Calculated properties

[DFT (r2SCAN)] MgRu5Sc6 [Immm]: net moment = 0.0 μB per atom
[DFT (r2SCAN)] Y3IrO6 [R-3]: net moment = 0.0 μB per atom